Calculated properties

Compound  Symmetry  System  Theory  Remark  Ionization potential [eV]  measured
Ba4SbTe2Br  I4/mmm  (100) surface, 3.4 Å film  DFT (LDA)  -  3.37  -
SnCa2O4(100) surface  No. 55  5.7 Å thick film  SG4  -  5.05  -
SiC  R3m  sheet, 1 layer  rVV10  -  5.05  SiC (cubic, F-43m): ionisation energy 7 eV (photoemission threshold)
CdAt2  No. 164  2D form, 2 ML  rev-vdW-DF2  -  5.89  -
CdO(0001) surface  No. 194  7.1 Å thick film  DFT (LDA)  -  5.63  -
CsHS2O7(001) surface  No. 2  8.6 Å thick film  DFT (r2SCAN)  -  7.35  -
AlInAsSb(11-20) surface  No. 160  10.8 Å thick film  DFT (LDA)  -  4.94  -
Sn2Ge3C(100) surface  No. 44  9.7 Å thick film  DFT (r2SCAN)  -  4.57  -
Cs2CuAuCl6  I4/mmm  (100) surface, 10.7 Å film  DFT-PBEsol  -  5.82  -
Sr2Sn  -  (001) film, about 10 Å thick, with Eu for the outermost Sr  HISS  -  2.75  -
In2Sb4Se4Te5  -  2D form  r2SCAN+SOC  doubtful  5.24  -
Ca2AsI  R-3m  (11-20) surface, 6.5 Å film  DFT-PBEsol  -  3.68  -